Relaxed structures from a DFT study of an O vacancy near the interface of HfO2/SiO2 on Si0.75Ge0.25(001) strained to Si

They can include metastable forms and reference structures, such as a clean host or a free molecule. Learned potentials proposed many of the starting structures, and made any amorphous part.

A periodic cell (Ge22H4Hf33O129Si100, charge +2), relaxed in r2SCAN:
288
Lattice="10.8885 0 0 0 10.8885 0 1.0626 -0.3853 38.1647" pbc="T T T"
O 2.87 2.778 0.128
Si 4.075 3.877 0.199
O 8.347 8.144 0.178
Si 9.506 9.284 0.177
Si 1.614 1.765 0.311
Si 2.032 7.067 0.262
Si 4.112 9.407 0.27
Si 7.237 6.986 0.386
Si 7.531 1.814 0.459
Si 9.181 3.588 0.468
Si 0.285 8.158 1.5
Ge 2.862 0.071 1.555
Si 8.547 0.07 1.636
Si 5.715 2.795 1.61
Si 3.099 5.522 1.641
Ge 5.627 8.198 1.646
Ge 8.343 5.395 1.746
Ge 0.093 2.773 1.781
Si 4.334 1.393 2.931
Si 9.851 6.805 2.949
Ge 1.595 4.225 2.991
Si 1.554 9.536 2.974
Ge 7.06 9.631 2.968
Si 6.95 4.104 3.142
Si 4.366 6.82 3.11
Si 9.795 1.308 3.18
Si 5.652 0.06 4.398
Si 8.382 2.731 4.449
Ge 2.974 2.752 4.385
Si 2.949 8.217 4.387
Ge 8.447 8.175 4.374
Si 0.296 -0.027 4.483
Si 0.233 5.518 4.457
Si 5.687 5.491 4.528
Si 1.625 1.381 5.82
Si 7.018 1.382 5.771
Si 4.304 4.123 5.801
Si 9.772 4.107 5.799
Si 7.08 6.843 5.838
Si 1.609 6.864 5.764
Si 9.788 9.537 5.79
Si 4.324 9.563 5.783
Ge 8.4 0.018 7.177
Si 3.007 0.056 7.197
Si 0.252 2.748 7.194
Ge 5.658 2.736 7.185
Ge 2.949 5.497 7.2
Si 8.45 5.486 7.205
Ge 0.228 8.164 7.206
Si 5.7 8.213 7.197
Si 4.336 1.384 8.612
Si 9.78 1.386 8.561
Si 1.585 4.12 8.579
Ge 7.047 4.134 8.577
Si 4.366 6.835 8.576
Si 9.767 6.816 8.624
Si 7.053 9.549 8.592
Ge 1.622 9.577 8.576
Si 2.997 2.811 9.938
Si 5.738 0.046 9.975
Si 11.077 0.006 9.964
Ge 8.403 2.712 10.022
Si 5.685 5.486 10.005
Si 11.144 5.47 9.99
Ge 3.015 8.187 10.021
Si 8.406 8.196 9.985
Si 1.606 1.405 11.154
Si 9.745 4.155 11.328
Si 7.041 6.851 11.342
Si 4.447 9.569 11.336
Si 4.358 4.123 11.401
Si 1.607 6.815 11.382
Si 9.735 9.541 11.404
Si 7.04 1.342 11.457
Ge 3.014 0.122 12.557
Ge 11.109 2.678 12.579
Si 5.709 2.751 12.827
Si 3.039 5.548 12.763
Ge 8.388 5.513 12.797
Ge 5.768 8.215 12.849
Si 11.124 8.171 12.755
Si 8.365 -0.048 12.87
Ge 1.615 4.08 13.911
Si 1.691 9.602 13.886
Si 4.347 1.328 14.129
Si 9.799 1.337 14.058
Si 7.024 4.133 14.226
Si 4.298 6.937 14.246
Si 9.788 6.873 14.216
Ge 7.135 9.492 14.51
Si 0.559 0.186 15.292
Si 2.671 2.497 15.272
Si 10.984 5.191 15.304
Si 8.746 2.956 15.366
Si 3.272 8.785 15.408
Si 5.104 10.421 15.485
Si 5.894 5.788 15.561
O 1.592 1.365 15.738
O 9.882 4.061 15.818
Si 8.39 7.788 15.976
O 7.138 6.72 16.081
H 0.884 5.775 16.405
O 3.054 3.305 16.609
O 8.177 2.155 16.661
O 11.135 10.24 16.66
O 2.429 8.651 16.83
H 5.308 -0.013 16.889
O 5.053 5.416 16.897
Si 1.193 9.344 17.664
O 6.444 3.545 17.957
O 9.949 5.851 18.078
Si 7.81 2.69 18.159
Si 2.552 3.344 18.157
O 1.026 3.944 18.229
Si 9.644 7.443 18.242
O 11.074 8.212 18.222
Si 5.276 4.618 18.291
O 9.182 3.426 18.65
O 2.622 1.843 18.719
O 3.798 4.168 18.821
Si 10.45 4.46 18.801
O 1.84 10.223 18.844
O 7.341 1.49 19.099
O 5.934 5.534 19.439
Si 1.991 0.722 19.692
O 8.903 7.721 19.689
O 11.39 1.27 20.04
O 6.591 10.055 20.106
Si 7.455 0.528 20.391
O 10.677 4.759 20.35
O 9.058 0.259 20.531
O 2.863 0.53 21.025
Si 6.357 5.167 20.968
Si 10.308 1.021 21.194
O 7.796 4.498 21.217
Si 9.148 7.98 21.302
Hf 5.946 8.793 21.466
O 5.251 4.134 21.582
O 6.349 6.651 21.642
O 10.357 8.912 21.615
O 7.021 1.19 21.785
O 3.219 5.732 21.797
O 9.976 2.412 22.028
Hf 9.679 4.457 21.979
O 4.096 8.212 21.997
O 9.263 6.573 22.162
O 7.831 8.578 22.155
O 2.822 3.115 22.306
Si 3.855 4.343 22.337
O 1.505 7.661 22.279
O 10.923 0.242 22.475
Si 2.973 7.16 22.501
O 5.327 10.275 22.718
Hf 3.11 1.007 22.941
Hf 11.521 9.199 23.227
O 11.261 4.807 23.276
O 2.515 9.929 23.423
Hf 7.555 6.641 23.462
Hf 6.534 0.837 23.683
O 4.864 1.95 23.729
O 1.532 1.787 23.847
O 3.802 4.585 23.991
O 6.441 5.011 23.95
Hf 10.384 1.514 24.104
O 8.362 1.974 24.137
O 8.829 4.862 24.068
O 3.311 7.193 24.176
O 5.844 7.617 24.155
Hf 1.804 3.805 24.304
Hf 4.386 9.18 24.265
O 11.424 7.808 24.782
Hf 10.399 6.013 24.877
O 8.702 7.443 24.917
O 10.596 10.58 24.875
O 6.174 10.136 25.031
Hf 7.465 3.599 25.144
Hf 5.006 5.917 25.114
O 3.667 0.321 25.177
O 10.961 3.061 25.39
O 1.348 5.461 25.603
O 6.545 1.661 25.687
Hf 4.507 2.191 25.859
O 2.675 2.988 26.027
O 5.552 4.003 26.058
Hf 2.118 7.301 26.14
O 3.678 8.756 26.164
O 6.666 6.262 26.454
O 3.727 6.013 26.642
O 9.752 5.979 26.747
O 8.564 9.755 26.658
Hf 6.778 -0.264 26.896
Hf 8.264 7.575 26.917
Hf 10.484 10.404 26.924
O 1.417 0.762 26.992
O 7.961 3.743 27.038
O 1.242 9.102 27
Hf 2.981 10.46 27.034
O 9.89 1.439 27.166
Hf 0.903 2.703 27.289
O 4.652 0.87 27.483
O 6.467 8.793 27.696
Hf 6.475 4.904 28.024
O 1.899 6.881 28.203
O 9.94 7.929 28.156
O 7.231 1.116 28.327
O 10.355 3.898 28.342
Hf 8.84 2.48 28.507
O 2.212 3.773 28.456
O 4.875 3.644 28.583
Hf 3.341 5.46 28.621
O 7.989 6.157 28.686
Hf 9.922 5.843 28.884
O 5.19 6.37 28.985
O 2.738 9.697 28.994
O 10.589 10.318 29.015
Hf 11.691 8.499 29.107
Hf 5.566 1.863 29.335
O 0.898 1.854 29.497
O 7.267 3.457 29.541
Hf 5.746 8.307 29.528
O 5.372 10.455 29.788
O 3.704 1.486 30.046
Hf 2.335 2.954 30.335
O 11.031 6.932 30.26
O 9.241 1.861 30.41
O 2.877 5.102 30.519
O 7.362 8.196 30.516
Hf 3.568 10.336 30.646
Hf 10.872 0.477 30.718
O 9.514 4.643 30.89
O 4.379 8.448 31.032
O 0.913 9.35 31.021
O 5.836 2.477 31.38
Hf 7.905 3.225 31.522
O 1.926 0.844 31.754
O 1.042 3.676 31.799
Si 10.561 4.489 32.099
Si 7.692 8.403 32.082
O 3.492 3.374 32.211
O 7.064 4.91 32.23
Hf 11.144 7.854 32.262
O 9.866 0.081 32.423
O 2.375 7.2 32.408
O 9.153 7.847 32.365
O 7.438 9.95 32.462
Hf 2.496 5.173 32.586
Si 4.817 2.587 32.651
O 7.798 1.708 32.797
O 11.215 5.802 32.765
O 3.203 9.828 32.848
O 6.485 7.582 32.903
Si 8.394 0.24 33.061
Si 2.736 0.464 33.132
O 4.243 1.118 33.061
O 4.712 5.931 33.092
Hf 4.043 7.942 33.085
O 9.758 3.572 33.217
Si 6.361 5.93 33.23
O 5.43 3.31 33.989
O 11.204 8.697 34.076
O 1.923 0.772 34.466
O 2.418 5.175 34.567
O 8.26 0.052 34.695
O 7.177 5.835 34.654
Si 9.977 3.426 34.861
O 3.411 7.599 34.968
O 11.502 2.879 35.233
O 8.798 2.498 35.439
O 9.634 4.9 35.428
O 9.261 7.461 35.416
O 3.487 2.538 35.512
Si 5.113 2.789 35.506
Si 10.766 8.12 35.498
Si 1.954 1.959 35.569
Si 8.487 6.05 35.591
Si 2.437 6.434 35.569
Si 7.807 1.231 35.691
O 6.195 1.565 35.678
O 11.826 6.969 35.911
O 5.45 3.787 36.773
O 10.819 9.207 36.759
O 1.863 1.275 37.054
O 2.867 5.863 37.054
O 7.884 5.98 37.116
O 8.123 0.76 37.212
H 5.83 9.601 37.236
H 10.773 3.675 37.342
O 4.067 7.916 37.986

A periodic cell (Ge22H4Hf33O129Si100, charge +1, net moment 1 μB), relaxed in r2SCAN:
288
Lattice="10.8885 0 0 0 10.8885 0 1.0626 -0.3853 38.1647" pbc="T T T"
O 2.837 2.728 0.065
O 8.301 8.098 0.121
Si 4.038 3.828 0.235
Si 9.463 9.235 0.221
Si 1.585 1.716 0.318
Si 1.98 7.019 0.307
Si 4.049 9.349 0.286
Si 7.193 6.944 0.399
Si 7.488 1.766 0.49
Si 9.124 3.53 0.49
Ge 2.802 0.015 1.542
Si 0.223 8.091 1.513
Si 8.486 0.009 1.642
Si 5.657 2.726 1.614
Si 3.047 5.461 1.647
Ge 5.566 8.131 1.626
Ge 8.279 5.346 1.734
Ge 0.048 2.703 1.76
Si 4.269 1.327 2.941
Ge 1.532 4.159 2.998
Si 9.783 6.739 2.967
Si 1.498 9.476 2.977
Ge 6.991 9.563 2.968
Si 6.894 4.043 3.139
Si 4.315 6.759 3.114
Si 9.744 1.245 3.177
Ge 8.368 8.105 4.344
Si 5.582 -0.016 4.374
Ge 2.9 2.68 4.359
Si 8.32 2.66 4.433
Si 0.172 5.448 4.436
Si 2.885 8.145 4.375
Si 5.621 5.417 4.519
Si 0.226 10.787 4.477
Si 1.558 1.31 5.809
Si 6.944 1.306 5.753
Si 4.224 4.046 5.786
Si 9.707 4.038 5.786
Si 1.537 6.79 5.757
Si 7.012 6.777 5.826
Si 4.257 9.491 5.774
Si 9.701 9.457 5.775
Ge 8.316 -0.064 7.141
Ge 5.57 2.648 7.141
Si 2.932 -0.022 7.17
Si 11.064 2.668 7.168
Ge 2.867 5.41 7.168
Si 8.376 5.413 7.171
Si 5.623 8.132 7.173
Ge 11.022 8.073 7.163
Si 9.696 1.301 8.528
Ge 6.959 4.054 8.524
Si 4.278 6.75 8.544
Ge 1.517 9.496 8.523
Si 4.254 1.306 8.595
Si 1.51 4.03 8.568
Si 9.691 6.724 8.612
Si 6.968 9.473 8.577
Si 10.999 -0.072 9.905
Ge 8.306 2.633 9.936
Si 2.907 2.709 9.931
Si 5.588 5.383 9.935
Ge 2.894 8.096 9.932
Si 8.327 8.114 9.949
Si 5.643 -0.034 9.951
Si 11.053 5.36 9.973
Si 1.504 1.301 11.16
Si 9.655 4.005 11.3
Si 1.529 6.722 11.337
Si 6.945 6.739 11.268
Si 4.274 9.498 11.259
Si 6.957 1.299 11.406
Si 4.281 4.032 11.376
Si 9.668 9.476 11.355
Ge 2.888 0.011 12.562
Ge 10.985 2.527 12.584
Si 2.932 5.428 12.719
Ge 8.285 5.38 12.686
Ge 5.569 8.089 12.652
Si 11.067 8.103 12.684
Si 8.309 -0.066 12.779
Si 5.619 2.662 12.816
Ge 1.506 3.951 13.889
Si 9.697 6.769 14.045
Si 1.601 9.476 13.954
Si 4.219 1.254 14.122
Si 9.734 1.182 14.169
Si 6.97 4.037 14.214
Si 4.211 6.821 14.169
Ge 6.901 9.464 14.165
Si 10.898 5.154 15.214
Si 2.541 2.38 15.288
Si 8.718 2.908 15.372
Si 8.155 7.885 15.424
Si 3.251 8.645 15.394
Si 5.018 10.321 15.391
Si 0.509 -0.011 15.452
Si 5.836 5.743 15.462
O 1.507 1.232 15.86
O 9.846 4.027 15.877
O 7.049 6.756 15.916
H 0.852 5.752 16.276
O 2.953 3.226 16.625
O 8.195 2.195 16.758
H 5.359 10.706 16.793
O 5.037 5.444 16.868
O 2.536 8.475 16.91
O 11.229 10.007 16.874
Si 1.379 9.167 17.825
O 9.984 5.921 17.903
O 6.499 3.691 18.031
Si 7.812 2.778 18.204
Si 2.579 3.299 18.183
Si 5.267 4.71 18.275
O 1.041 3.916 18.389
Si 10.45 4.514 18.648
O 0.583 7.977 18.667
O 2.646 1.835 18.829
O 9.194 3.514 18.771
O 3.814 4.171 18.807
O 2.075 10.136 18.928
Si 10.333 6.947 19.126
O 7.303 1.625 19.179
O 5.859 5.664 19.451
Si 2.095 0.644 19.767
O 9.143 7.7 19.927
O 10.625 5.479 20.097
O 0.583 1.045 20.151
O 6.598 10.158 20.153
Si 7.459 0.636 20.428
O 9.05 0.36 20.555
Si 6.354 5.328 20.953
O 2.979 0.557 21.115
Si 10.285 1.163 21.216
O 7.848 4.783 21.234
O 10.028 2.749 21.548
Si 9.221 8.164 21.499
Hf 5.943 8.9 21.489
O 5.302 4.265 21.618
O 6.339 6.799 21.659
O 10.391 9.162 21.746
O 7.031 1.292 21.833
O 3.223 5.821 21.842
Hf 9.747 4.644 21.948
O 4.098 8.314 22.064
O 7.837 8.699 22.229
O 1.5 7.761 22.342
O 2.884 3.188 22.359
Si 3.897 4.44 22.371
O 9.417 6.774 22.369
Si 2.97 7.253 22.551
O 10.669 0.536 22.669
O 5.347 10.365 22.767
Hf 3.172 1.098 23.006
O 11.338 4.87 23.233
Hf 0.666 9.338 23.345
Hf 7.572 6.71 23.472
O 2.533 10.031 23.479
Hf 6.6 0.892 23.716
O 4.937 2.028 23.785
O 1.542 1.848 23.899
O 3.853 4.674 24.021
O 8.906 4.889 23.982
O 6.506 5.08 23.983
O 8.492 2.04 24.129
O 3.334 7.278 24.219
O 5.875 7.674 24.202
Hf 1.853 3.868 24.333
Hf 4.419 9.248 24.301
Hf 10.445 1.512 24.467
O 11.461 7.881 24.824
Hf 10.447 6.09 24.853
O 8.711 7.466 24.951
O 10.725 10.509 24.994
Hf 7.541 3.651 25.138
O 6.219 10.188 25.058
O 3.723 0.387 25.212
Hf 5.059 5.976 25.156
O 11.052 3.215 25.482
O 1.408 5.548 25.576
O 6.646 1.724 25.69
Hf 4.591 2.245 25.906
O 2.76 3.041 26.048
O 5.63 4.054 26.07
Hf 2.171 7.354 26.177
O 3.734 8.819 26.204
O 6.715 6.302 26.49
O 9.833 6.034 26.741
O 3.775 6.063 26.67
O 8.585 9.777 26.668
Hf 6.793 -0.246 26.933
Hf 8.31 7.608 26.948
O 1.451 0.797 26.996
O 9.909 1.44 27.01
O 8.052 3.786 27.022
Hf 10.502 10.341 27.03
O 1.321 9.136 27.06
Hf 3.024 10.51 27.08
Hf 1.015 2.747 27.351
O 4.749 0.882 27.495
O 6.506 8.811 27.718
Hf 6.556 4.921 28.036
O 10.023 8.032 28.13
O 1.978 6.922 28.247
O 7.311 1.133 28.333
O 10.424 3.914 28.338
Hf 8.917 2.473 28.48
O 2.309 3.816 28.474
O 4.963 3.656 28.568
Hf 3.423 5.506 28.661
O 8.078 6.193 28.685
Hf 10.003 5.859 28.883
O 5.277 6.38 29.008
O 2.793 9.764 29.042
O 10.646 10.381 29.066
Hf 0.879 8.528 29.166
Hf 5.65 1.89 29.364
O 0.97 1.897 29.478
O 7.367 3.472 29.517
Hf 5.8 8.326 29.561
O 5.465 10.496 29.811
O 3.775 1.525 30.029
O 11.078 6.953 30.25
O 9.326 1.894 30.383
Hf 2.405 2.985 30.364
O 2.945 5.12 30.535
O 7.424 8.191 30.517
Hf 3.668 10.384 30.686
Hf 10.944 0.527 30.769
O 9.582 4.68 30.865
O 4.427 8.477 31.035
O 0.929 9.374 31.062
O 5.884 2.542 31.372
Hf 7.976 3.265 31.528
O 1.994 0.877 31.739
O 1.085 3.691 31.799
Si 10.607 4.512 32.097
Si 7.739 8.403 32.09
O 3.534 3.387 32.22
O 7.095 4.942 32.192
Hf 11.185 7.881 32.326
O 9.909 0.124 32.432
O 2.416 7.224 32.415
O 9.197 7.84 32.364
O 7.495 9.959 32.428
Hf 2.545 5.194 32.621
O 7.826 1.713 32.736
Si 4.872 2.617 32.661
O 11.265 5.82 32.764
O 3.245 9.848 32.845
O 6.52 7.597 32.9
O 4.306 1.119 32.998
Si 8.423 0.257 33.058
Si 2.788 0.489 33.136
O 4.742 5.949 33.074
Hf 4.073 7.956 33.135
O 9.768 3.591 33.179
Si 6.394 5.939 33.223
O 5.462 3.328 34.001
O 11.2 8.732 34.104
O 1.945 0.783 34.438
O 2.458 5.179 34.57
O 7.198 5.826 34.633
O 8.258 0.063 34.672
Si 9.985 3.424 34.854
O 3.43 7.583 34.974
O 11.513 2.877 35.179
O 8.788 2.494 35.377
O 9.649 4.904 35.389
O 9.262 7.455 35.385
O 3.494 2.538 35.455
Si 5.12 2.792 35.529
Si 10.757 8.125 35.532
O 6.195 1.554 35.64
Si 1.961 1.958 35.572
Si 8.495 6.043 35.604
Si 2.445 6.422 35.605
Si 7.806 1.229 35.698
O 11.826 6.957 35.855
O 5.444 3.767 36.793
O 10.813 9.18 36.79
O 1.855 1.254 37.021
O 2.83 5.826 37.066
O 7.872 5.945 37.096
O 8.128 0.752 37.192
H 5.764 9.536 37.242
H 10.673 3.572 37.327
O 3.992 7.87 37.973

A periodic cell (Ge22H4Hf33O129Si100), relaxed in r2SCAN:
288
Lattice="10.8885 0 0 0 10.8885 0 1.0626 -0.3853 38.1647" pbc="T T T"
O 2.84 2.726 0.051
O 8.305 8.095 0.107
Si 4.04 3.827 0.238
Si 9.465 9.234 0.223
Si 1.589 1.715 0.322
Si 1.983 7.02 0.31
Si 4.052 9.348 0.292
Si 7.196 6.945 0.403
Si 7.489 1.765 0.495
Si 9.126 3.529 0.494
Ge 2.806 0.014 1.548
Si 0.226 8.092 1.517
Si 8.487 0.006 1.645
Si 5.659 2.725 1.619
Si 3.048 5.46 1.65
Ge 5.571 8.132 1.632
Ge 8.283 5.347 1.737
Ge 0.053 2.704 1.763
Si 4.272 1.327 2.95
Ge 1.537 4.157 3.006
Si 9.786 6.739 2.975
Si 1.501 9.476 2.984
Ge 6.996 9.562 2.979
Si 6.898 4.044 3.144
Si 4.318 6.757 3.119
Si 9.748 1.245 3.18
Si 5.587 -0.016 4.384
Ge 2.906 2.68 4.37
Si 8.325 2.66 4.438
Si 0.177 5.449 4.445
Si 2.89 8.145 4.383
Ge 8.374 8.105 4.356
Si 5.626 5.418 4.526
Si 0.229 10.788 4.484
Si 1.562 1.309 5.819
Si 6.95 1.308 5.763
Si 4.231 4.048 5.797
Si 9.712 4.037 5.796
Si 1.542 6.792 5.767
Si 7.017 6.776 5.838
Si 4.261 9.491 5.785
Si 9.707 9.459 5.787
Ge 8.322 -0.06 7.155
Si 2.935 -0.022 7.182
Ge 5.578 2.652 7.153
Si 11.069 2.668 7.181
Ge 2.874 5.414 7.18
Si 8.382 5.413 7.184
Si 5.629 8.134 7.185
Ge 11.031 8.076 7.177
Si 9.703 1.303 8.547
Ge 6.967 4.054 8.542
Ge 1.525 9.497 8.543
Si 4.262 1.306 8.604
Si 1.515 4.034 8.579
Si 9.697 6.727 8.625
Si 4.284 6.753 8.561
Si 6.975 9.474 8.59
Si 10.999 -0.079 9.925
Si 2.915 2.712 9.938
Si 5.65 -0.031 9.964
Ge 8.316 2.637 9.961
Si 5.601 5.391 9.95
Si 11.062 5.365 9.987
Ge 2.905 8.1 9.957
Si 8.333 8.115 9.966
Si 1.509 1.303 11.164
Si 9.656 4.026 11.322
Si 6.952 6.744 11.29
Si 4.297 9.494 11.282
Si 6.97 1.29 11.427
Si 4.291 4.035 11.383
Si 1.529 6.73 11.36
Si 9.671 9.471 11.385
Ge 2.896 0.012 12.564
Ge 10.992 2.536 12.584
Si 2.948 5.437 12.727
Ge 8.321 5.426 12.722
Ge 5.619 8.123 12.692
Si 11.043 8.073 12.726
Si 8.285 -0.1 12.815
Si 5.632 2.666 12.822
Ge 1.505 3.97 13.886
Si 1.601 9.473 13.946
Si 4.235 1.249 14.122
Si 9.732 1.184 14.154
Si 6.981 4.058 14.207
Si 4.235 6.831 14.169
Si 9.622 6.853 14.155
Ge 7 9.37 14.278
Si 10.883 5.187 15.194
Si 2.55 2.39 15.267
Si 0.514 0.003 15.433
Si 8.729 2.92 15.354
Si 3.265 8.657 15.38
Si 5.055 10.309 15.374
Si 5.865 5.764 15.474
O 1.511 1.249 15.843
O 9.867 4.02 15.877
Si 8.25 7.945 15.851
O 7.056 6.732 15.994
H 0.87 5.736 16.264
O 2.961 3.224 16.617
O 8.195 2.203 16.742
O 5.01 5.409 16.85
H 5.317 10.714 16.791
O 2.539 8.479 16.901
O 11.246 10.041 16.87
Si 1.373 9.167 17.799
O 9.971 5.889 17.866
O 6.5 3.688 18.052
Si 7.813 2.773 18.185
Si 2.582 3.287 18.168
Si 5.256 4.701 18.258
O 1.043 3.897 18.396
Si 10.449 4.498 18.62
O 0.56 7.978 18.638
O 2.653 1.819 18.813
O 9.195 3.496 18.778
O 3.812 4.154 18.815
O 2.061 10.113 18.94
Si 10.287 6.959 19.052
O 7.307 1.616 19.164
O 5.842 5.664 19.441
Si 2.091 0.633 19.743
O 9.119 7.684 19.917
O 0.585 1.057 20.138
O 10.598 5.477 20.069
O 6.598 10.153 20.145
Si 7.461 0.631 20.409
O 9.05 0.353 20.552
Si 6.341 5.323 20.934
O 2.97 0.554 21.103
Si 10.287 1.16 21.198
O 7.837 4.796 21.246
Si 9.219 8.15 21.48
Hf 5.943 8.89 21.466
O 10.023 2.74 21.56
O 5.299 4.257 21.613
O 6.316 6.79 21.654
O 10.381 9.155 21.737
O 7.031 1.285 21.819
O 3.221 5.82 21.835
Hf 9.755 4.65 21.898
O 4.096 8.315 22.075
O 7.83 8.678 22.213
O 2.876 3.188 22.348
O 1.497 7.76 22.337
Si 3.894 4.436 22.358
O 9.425 6.77 22.37
Si 2.966 7.25 22.544
O 10.683 0.525 22.649
O 5.35 10.355 22.752
Hf 3.166 1.094 22.982
O 11.329 4.866 23.218
Hf 0.661 9.338 23.327
Hf 7.565 6.688 23.445
O 2.53 10.031 23.472
Hf 6.594 0.887 23.696
O 4.931 2.022 23.768
O 1.541 1.848 23.886
O 3.848 4.667 24.012
O 8.898 4.885 23.974
O 6.496 5.067 23.982
O 8.484 2.031 24.12
O 3.325 7.269 24.214
O 5.87 7.66 24.198
Hf 1.845 3.868 24.316
Hf 4.42 9.238 24.282
Hf 10.442 1.513 24.43
Hf 10.435 6.093 24.825
O 11.45 7.887 24.813
O 8.692 7.46 24.935
O 6.217 10.183 25.045
O 10.718 10.519 24.982
Hf 7.541 3.647 25.127
Hf 5.053 5.971 25.149
O 3.721 0.384 25.206
O 11.046 3.205 25.467
O 1.394 5.548 25.558
O 6.638 1.719 25.677
Hf 4.584 2.241 25.886
O 2.753 3.04 26.037
O 5.625 4.049 26.073
Hf 2.16 7.352 26.162
O 3.726 8.814 26.19
O 6.703 6.305 26.489
O 9.824 6.037 26.721
O 3.763 6.058 26.66
O 8.585 9.777 26.658
Hf 6.794 -0.239 26.915
Hf 8.304 7.605 26.929
O 1.451 0.796 26.994
O 9.909 1.443 27.02
O 8.046 3.785 27.015
Hf 10.502 10.348 27.019
O 1.316 9.137 27.05
Hf 3.026 10.507 27.065
Hf 1.008 2.745 27.334
O 4.743 0.889 27.487
O 6.498 8.823 27.71
Hf 6.55 4.921 28.029
O 10.019 8.026 28.121
O 1.966 6.919 28.234
O 7.305 1.138 28.324
O 10.421 3.918 28.327
Hf 8.913 2.479 28.476
O 2.301 3.816 28.465
O 4.954 3.667 28.578
Hf 3.417 5.506 28.651
O 8.075 6.191 28.675
Hf 10.001 5.865 28.866
O 5.268 6.388 28.999
O 2.794 9.759 29.032
O 10.642 10.377 29.058
Hf 0.874 8.527 29.156
Hf 5.642 1.892 29.357
O 0.963 1.898 29.475
O 7.36 3.473 29.513
Hf 5.793 8.333 29.55
O 5.458 10.503 29.811
O 3.766 1.527 30.022
O 11.073 6.955 30.241
O 9.32 1.893 30.377
Hf 2.399 2.989 30.354
O 2.934 5.125 30.526
O 7.415 8.195 30.509
Hf 3.659 10.386 30.68
Hf 10.939 0.527 30.759
O 9.579 4.678 30.86
O 4.424 8.482 31.029
O 0.93 9.374 31.054
O 5.88 2.541 31.368
Hf 7.972 3.266 31.523
O 1.989 0.875 31.734
O 1.082 3.691 31.795
Si 10.604 4.512 32.092
Si 7.736 8.405 32.082
O 3.532 3.391 32.21
O 7.092 4.943 32.188
Hf 11.183 7.883 32.32
O 9.906 0.123 32.425
O 2.414 7.225 32.409
O 9.194 7.843 32.35
O 7.493 9.96 32.424
Hf 2.541 5.194 32.616
O 7.825 1.713 32.729
Si 4.868 2.618 32.657
O 11.262 5.822 32.755
O 3.241 9.849 32.841
O 6.519 7.598 32.894
O 4.3 1.121 32.991
Si 8.421 0.258 33.055
Si 2.783 0.49 33.133
O 4.741 5.951 33.068
Hf 4.07 7.957 33.13
O 9.766 3.592 33.177
Si 6.393 5.94 33.221
O 5.459 3.328 33.996
O 11.194 8.733 34.096
O 1.941 0.784 34.434
O 2.46 5.183 34.563
O 7.197 5.828 34.629
O 8.257 0.065 34.668
Si 9.984 3.425 34.854
O 3.429 7.586 34.966
O 11.513 2.878 35.173
O 3.492 2.538 35.445
O 8.786 2.495 35.368
O 9.647 4.907 35.383
O 9.26 7.456 35.376
Si 5.119 2.792 35.529
Si 10.754 8.127 35.529
O 6.194 1.554 35.631
Si 1.961 1.957 35.573
Si 8.493 6.045 35.606
Si 2.445 6.425 35.604
Si 7.806 1.23 35.698
O 11.823 6.956 35.84
O 5.445 3.766 36.789
O 10.816 9.179 36.785
O 1.857 1.253 37.019
O 2.829 5.831 37.062
O 7.871 5.948 37.094
O 8.129 0.755 37.19
H 5.765 9.535 37.245
H 10.667 3.563 37.325
O 3.998 7.868 37.969
